DFT results

Within PBE, AlGa2P3O12 (space group C2) ([010] axis strained uniaxially by +3%) is found to have a volume of 14 Å³ per atom. CeBC (space group I4mm) was studied in LDA, where its volume equals 15 Å³ per atom.